formula & space group & functional & result \\
\hline
Pb$_{3}$Ti$_{5}$ & Cmcm, orthorhombic & r²SCAN & net moment 0.00 μB per atom \\
RuMoTiTe & P4/nmm, tetragonal & r²SCAN & density 9.72 g/cm³; energy above competing phases 431 meV/atom; cohesive energy 4.85 eV/atom; states at Fermi level 0.16 per eV per atom \\